Computed values

With r²SCAN, we obtain for hexagonal La$_4$Au$_9$Al$_{13}$ (space group P-6m2) an electrons per atom (filled shells, Al 3p) of 2.3 and a band centre from the Fermi level (filled shells, Al 3p) of -3.61 eV.

With r²SCAN, we obtain for orthorhombic SrLaAuS$_3$ (space group Cmcm) an electrons per atom (filled shells, La 5d) of 1.9, an electrons per atom (filled shells, La 4f) of 0.2, a band centre from the valence band top (filled shells, La 4f) of -1.37 eV, an electrons per atom (filled shells, Au 5d) of 9.6, a band centre from the valence band top (filled shells, Au 5d) of -3.58 eV and an electrons per atom (filled shells, S 3p) of 4.9.

Calculations on tetragonal VCr$_2$Ge (space group P4$_2$/mmc) with r²SCAN yield an electrons per atom (filled shells, Ge 4p) of 3.2 and a band centre from the Fermi level (filled shells, Ge 4p) of -4.13 eV.

With r²SCAN, we obtain for cubic ZnGeF$_6$ (space group Fm-3m) an electrons per atom (filled shells, Zn 3d) of 9.9, a band centre from the valence band top (filled shells, Zn 3d) of -2.12 eV, an electrons per atom (filled shells, Ge 4s) of 0.5, a band centre from the valence band top (filled shells, Ge 4s) of -7.40 eV, an electrons per atom (filled shells, Ge 4p) of 0.7 and a band centre from the valence band top (filled shells, Ge 4p) of -4.15 eV.

Calculations on tetragonal CaNiIrSi$_2$ (space group I-4m2) with r²SCAN yield an electrons per atom (filled shells, Ni 3d) of 8.9, a band centre from the Fermi level (filled shells, Ni 3d) of -2.53 eV, an electrons per atom (filled shells, Ir 5d) of 8.2, a band centre from the Fermi level (filled shells, Ir 5d) of -3.74 eV, an electrons per atom (filled shells, Si 3p) of 3.2 and a band centre from the Fermi level (filled shells, Si 3p) of -3.96 eV.

With r²SCAN+rVV10, we obtain for monoclinic Fr$_8$I$_3$Br$_4$ (space group C2/m) an electrons per atom (filled shells, I 5p) of 5.7, a band centre from the Fermi level (filled shells, I 5p) of -4.11 eV, an electrons per atom (filled shells, Br 4p) of 5.8 and a band centre from the Fermi level (filled shells, Br 4p) of -4.38 eV.

Calculations on monoclinic Na$_2$AgPtO$_4$ (space group P2/m) with r²SCAN yield an electrons per atom (filled shells, Ag 4d) of 9.5, a band centre from the valence band top (filled shells, Ag 4d) of -3.90 eV, an electrons per atom (filled shells, Pt 5d) of 7.6, a band centre from the valence band top (filled shells, Pt 5d) of -4.22 eV, an electrons per atom (filled shells, O 2p) of 5.0 and a band centre from the valence band top (filled shells, O 2p) of -3.82 eV.

With r²SCAN, we obtain for Sr3IO6 (space group R-3) an electrons per atom (filled shells, I 5p) of 1.8, a band centre from the valence band top (filled shells, I 5p) of -6.82 eV, an electrons per atom (filled shells, O 2p) of 5.1 and a band centre from the valence band top (filled shells, O 2p) of -3.36 eV.

With r²SCAN, we obtain for double perovskite LiSm$_2$OsO$_6$ an electrons per atom (filled shells, Sm 5d) of 1.2, a band centre from the valence band top (filled shells, Sm 5d) of -4.16 eV, an electrons per atom (filled shells, Os 5d) of 5.3, a band centre from the valence band top (filled shells, Os 5d) of -4.53 eV, an electrons per atom (filled shells, O 2p) of 4.9 and a band centre from the valence band top (filled shells, O 2p) of -3.59 eV.

Calculations on C6H34B20N2O2 (space group P-1) with r²SCAN+rVV10 yield an electrons per atom (filled shells, C 2p) of 2.8, a band centre from the valence band top (filled shells, C 2p) of -4.73 eV, an electrons per atom (filled shells, H 1s) of 0.7, a band centre from the valence band top (filled shells, H 1s) of -4.12 eV, an electrons per atom (filled shells, B 2p) of 2.3 and a band centre from the valence band top (filled shells, B 2p) of -3.16 eV.

Calculations on monoclinic La$_6$C$_2$NCl$_3$ (space group C2/m) with r²SCAN yield an electrons per atom (filled shells, N 2p) of 3.9, a band centre from the Fermi level (filled shells, N 2p) of -3.11 eV, an electrons per atom (filled shells, Cl 3p) of 5.3 and a band centre from the Fermi level (filled shells, Cl 3p) of -6.53 eV.

Calculations on Mo4Mn3 (space group P6/mmm) with r²SCAN yield an electrons per atom (filled shells, Mo 4d) of 5.3, a band centre from the Fermi level (filled shells, Mo 4d) of -2.51 eV, an electrons per atom (filled shells, Mn 3d) of 5.7 and a band centre from the Fermi level (filled shells, Mn 3d) of -2.79 eV.